DFT results

According to HSE, cubic SiTe2 in Fd-3m has a lowest zone-center optical phonon frequency (negative if imaginary) of 38.32 cm⁻¹.

According to BEEF-vdW, orthorhombic AuV in Cmmm has a density of states N(E) averaged over approximately EF ± 0.2 eV of 1.176 states/eV per atom and a ⟨vF⟩ of 2.442 10⁵ m/s.

According to LDA, In4AlP3Sb2 in Imm2 (at 8 GPa) has a calculated band gap of 0.35 eV.

At the B1WC level, monoclinic Zn2Cd4Se3STe2 in C2 shows a calculated band gap of 1.27 eV.

At the BLYP level, rhombohedral YKSe2 in R3m shows a V/N of 31.2 Å3/atom.

At the GGA-PBEsol level, tetragonal ordered Cs0.5K1.5Te in P-4m2 shows a direction-averaged hole mass mh (harmonic mean) of 1.916 m_e, a shear modulus (VRH average) of 5.35 GPa, an E_VRH of 14.15 GPa, an elastic tensor component C11 of 20.73 GPa and an elastic tensor component C12 of 10.31 GPa.

At the GFN1-xTB (tight binding) level, hexagonal Ti in P6/mmm (under uniaxial strain of +1.2% in the [1-100] direction) (remark: without LO-TO splitting) shows a highest optical phonon frequency at Γ of 280 cm⁻¹.

At the HSE06+D3(BJ) level, trigonal ordered Hf0.8Zr0.2SSe in P3m1 (remark: doubtful: it includes the strain energy of another functional's geometry) shows a formation energy from the elements of -1.69 eV/atom.